Simulation summary

At the r2SCAN+rVV10 level, the (111) surface of double perovskite Nd2MgTiO6 shows a surface energy of 1.56 J m-2.
At the r2SCAN+rVV10 level, the (01-12) surface of Li2Sn2S3 (R-3m) (remark: perhaps lowered by a distortion) shows a surface energy of 0.33 J m-2.
At the r2SCAN level, the (221) surface of Ga4Si3P4N12 (P-43n) (remark: may be polar) shows a surface energy of 2.32 J m-2.
At the r2SCAN level, the (101) surface of Sn4S5 (I4/m) shows a surface energy of 0.11 J m-2.
At the r2SCAN level, the (010) surface of Be3GeSiON4 (Imm2) shows a surface energy of 2.66 J m-2.
At the r2SCAN level, the (101) surface of SiB4Se4 (I-4) shows a surface energy of 0.70 J m-2.
According to r2SCAN, the (11-26) surface of Ta3N (R-3c) has a surface energy of 2.81 J m-2.
At the r2SCAN level, the (001) surface of CaAgI3 (C2/m) shows a surface energy of 0.02 J m-2.
At the r2SCAN level, the (112) surface of Co7Ni8Ga (P4/mmm) shows a surface energy of 2.35 J m-2.
According to r2SCAN+rVV10, the (001) surface of Tc2Se3S (P-1) has a surface energy of 0.18 J m-2.
According to r2SCAN, the (102) surface of La2MoO6 (I41/acd) has a surface energy of 0.80 J m-2.
At the r2SCAN level, the (10-10) surface of K6Ta3Nb3O12(BO3)4 (P-62m) shows a surface energy of 1.06 J m-2.
At the r2SCAN level, the (001) surface of HfB (I41/amd) shows a surface energy of 1.87 J m-2.
According to r2SCAN, the (01-12) surface of Ni3Be2Si2 (R3m) (NM calculation) has a surface energy of 1.82 J m-2.
At the r2SCAN level, the (10-14) surface of Na6LaBi3 (R-3m) shows a surface energy of 0.37 J m-2.
According to r2SCAN+rVV10, the (110) surface of cubic antiperovskite Ca3GeO (Pm-3m) (remark: may be polar) has a surface energy of 1.60 J m-2.
According to r2SCAN, the (210) surface of half-Heusler HfCoSb (F-43m) (no spin) has a surface energy of 2.14 J m-2.
According to r2SCAN, the (102) surface of Ag2InBTe4 (I-4) has a surface energy of 0.27 J m-2.
At the r2SCAN+rVV10 level, the (100) surface of ScMgAl2 (I4/mmm) shows a surface energy of 1.26 J m-2.
At the r2SCAN level, the (311) surface of Co2MnSn (Fm-3m) shows a surface energy of 1.72 J m-2.
At the r2SCAN level, the (111) surface of LiCuTe (F-43m) (remark: may be polar) shows a surface energy of 0.63 J m-2.
According to r2SCAN, the (100) surface of Th3Sb4 (I-43d) has a surface energy of 0.94 J m-2.
At the r2SCAN level, the (312) surface of BaCu2Zn9 (I41/amd) shows a surface energy of 1.12 J m-2.
At the r2SCAN level, the (201) surface of Ru5Si3 (Pbam) shows a surface energy of 2.16 J m-2.